r2SCAN meta-GGA predicts that Ni₅B₃ (I4/mcm) has a vF (rms) of 2.94 10⁵ m/s, a Drude plasma frequency for E ∥ a of 3.79 eV, an intraband plasma frequency for b-axis polarisation of 3.79 eV and a plasma frequency along the c axis of 2.80 eV.

r2SCAN meta-GGA gives C54-titanium disilicide a vF (rms) of 6.53 10⁵ m/s, a Drude plasma frequency for E ∥ a of 5.41 eV, an intraband plasma frequency for b-axis polarisation of 5.46 eV and a plasma frequency along the c axis of 5.12 eV.

r2SCAN meta-GGA gives ScRu₂P₂ (I4/mmm) a vF (rms) of 5.53 10⁵ m/s, a Drude plasma frequency for E ∥ a of 3.87 eV, an intraband plasma frequency for b-axis polarisation of 3.87 eV and a plasma frequency along the c axis of 5.26 eV.

r2SCAN meta-GGA predicts that Ba₃Ga₃Si (Imm2) has a vF (rms) of 2.67 10⁵ m/s, a Drude plasma frequency for E ∥ a of 2.05 eV, an intraband plasma frequency for b-axis polarisation of 1.66 eV and a plasma frequency along the c axis of 0.67 eV.

r2SCAN meta-GGA gives AlB2-type magnesium diboride (P6/mmm) a vF (rms) of 9.22 10⁵ m/s, a Drude plasma frequency for E ∥ a of 7.30 eV, an intraband plasma frequency for b-axis polarisation of 7.30 eV and a plasma frequency along the c axis of 6.77 eV.

r2SCAN meta-GGA predicts that ScCoRu (Imma) has a vF (rms) of 4.16 10⁵ m/s, a Drude plasma frequency for E ∥ a of 2.98 eV, an intraband plasma frequency for b-axis polarisation of 4.28 eV and a plasma frequency along the c axis of 3.94 eV.

r2SCAN meta-GGA gives Pd2SbTe (P-6m2) a vF (rms) of 7.14 10⁵ m/s, a Drude plasma frequency for E ∥ a of 5.63 eV, an intraband plasma frequency for b-axis polarisation of 5.63 eV and a plasma frequency along the c axis of 5.34 eV.

r2SCAN meta-GGA gives Ni₃PdSi₄ (P2₁/m) a vF (rms) of 6.73 10⁵ m/s, a Drude plasma frequency for E ∥ a of 5.42 eV, an intraband plasma frequency for b-axis polarisation of 5.13 eV and a plasma frequency along the c axis of 4.36 eV.

r2SCAN meta-GGA predicts that Sr₂IrGa (Amm2) has a vF (rms) of 5.04 10⁵ m/s, a Drude plasma frequency for E ∥ a of 3.63 eV, an intraband plasma frequency for b-axis polarisation of 3.06 eV and a plasma frequency along the c axis of 2.00 eV.

r2SCAN meta-GGA gives ScZr₄Te₈ (R3̄m) a vF (rms) of 4.93 10⁵ m/s.

r2SCAN meta-GGA predicts that Cu₃Sn (Cmcm) has a vF (rms) of 9.53 10⁵ m/s, a Drude plasma frequency for E ∥ a of 6.41 eV, an intraband plasma frequency for b-axis polarisation of 5.76 eV and a plasma frequency along the c axis of 7.06 eV.

r2SCAN meta-GGA predicts that W₆Ni₇ (R3̄m) has a vF (rms) of 1.87 10⁵ m/s, a Drude plasma frequency for E ∥ a of 2.47 eV, an intraband plasma frequency for b-axis polarisation of 2.47 eV and a plasma frequency along the c axis of 2.89 eV.

r2SCAN meta-GGA predicts that Sc₃As₂Se (Immm) has a vF (rms) of 6.40 10⁵ m/s, a Drude plasma frequency for E ∥ a of 3.69 eV, an intraband plasma frequency for b-axis polarisation of 4.28 eV and a plasma frequency along the c axis of 3.97 eV.

r2SCAN meta-GGA predicts that LaZrPd₆ (P4/mmm) has a vF (rms) of 6.85 10⁵ m/s, a Drude plasma frequency for E ∥ a of 3.85 eV, an intraband plasma frequency for b-axis polarisation of 3.85 eV and a plasma frequency along the c axis of 3.60 eV.

r2SCAN meta-GGA predicts that MoSn₂ (I4/mmm) has a vF (rms) of 3.53 10⁵ m/s, a Drude plasma frequency for E ∥ a of 1.14 eV, an intraband plasma frequency for b-axis polarisation of 1.14 eV and a plasma frequency along the c axis of 1.44 eV.

r2SCAN meta-GGA gives Y₄Ni₃Ir (Pmm2) a vF (rms) of 3.74 10⁵ m/s, a Drude plasma frequency for E ∥ a of 3.94 eV, an intraband plasma frequency for b-axis polarisation of 4.22 eV and a plasma frequency along the c axis of 2.38 eV.

r2SCAN meta-GGA predicts that MnP-type platinum monogermanide has a vF (rms) of 7.35 10⁵ m/s, a Drude plasma frequency for E ∥ a of 4.36 eV, an intraband plasma frequency for b-axis polarisation of 4.90 eV and a plasma frequency along the c axis of 4.24 eV.

a sum over the Fermi surface (r²SCAN on LDA's structure, without spin-orbit coupling) predicts that Ti2NbBi (P42/mmc) has a vF (rms) of 2.37 10⁵ m/s, a resistivity–mean free path product of 10.4 10⁻¹⁶ Ω m², a (ρλ)_min (best transport axis) of 10.1 10⁻¹⁶ Ω m², a (ρλ)_max (worst axis) of 10.9 10⁻¹⁶ Ω m² and a charge-current spin polarization Pj (majority spin positive) of 0.00 %.

r2SCAN meta-GGA gives triniobium aluminide (Nb₃Al) (P6₃/mmc) a vF (rms) of 2.86 10⁵ m/s, a Drude plasma frequency for E ∥ a of 2.99 eV, an intraband plasma frequency for b-axis polarisation of 2.99 eV and a plasma frequency along the c axis of 5.25 eV.

r2SCAN meta-GGA gives ReNi₂ (Immm) a vF (rms) of 4.92 10⁵ m/s, a Drude plasma frequency for E ∥ a of 6.56 eV, an intraband plasma frequency for b-axis polarisation of 3.16 eV and a plasma frequency along the c axis of 2.69 eV.

r2SCAN meta-GGA gives Sr₄CaSi₃ (I4/mcm) a vF (rms) of 1.82 10⁵ m/s, a Drude plasma frequency for E ∥ a of 0.50 eV, an intraband plasma frequency for b-axis polarisation of 0.50 eV and a plasma frequency along the c axis of 0.43 eV.

r2SCAN meta-GGA gives shandite-type Ni₃Sn₂S₂ a vF (rms) of 4.06 10⁵ m/s, a Drude plasma frequency for E ∥ a of 3.65 eV, an intraband plasma frequency for b-axis polarisation of 3.65 eV and a plasma frequency along the c axis of 2.29 eV.

r2SCAN meta-GGA predicts that Zr₂PTe₂ (R3̄m) has a vF (rms) of 6.10 10⁵ m/s, a Drude plasma frequency for E ∥ a of 4.26 eV, an intraband plasma frequency for b-axis polarisation of 4.26 eV, a plasma frequency along the c axis of 2.14 eV and an in-plane ⟨ωp⟩ (r2SCAN) of 4.26 eV.

r2SCAN meta-GGA predicts that MgAuSb (F-43m) has a vF (rms) of 6.42 10⁵ m/s, a Drude plasma frequency for E ∥ a of 2.58 eV, an intraband plasma frequency for b-axis polarisation of 2.58 eV and a plasma frequency along the c axis of 2.58 eV.